According to GFN1-xTB (tight binding), ReMo$_{3}$S$_{8}$ (space group P$\bar{6}$m2) (uniaxial [11$\bar{2}$0] strain of -1%) has a calculated band gap of 0.0 eV.
According to MACE-MPA-0 (machine-learned potential), TiZr2Ta5Si4 (space group Cmm2) has a volume of 17 Å³/atom.
According to HSE03, a nanosheet of FeI<sub>2</sub> (iron diiodide) (isotropic in-plane strain of -1.2%) has a largest spin moment on one atom of 3.572 μB.
At the LDA level, CdHg<sub>5</sub>Te<sub>6</sub> (space group C2) shows a mean electron mass of 0.28 m_e.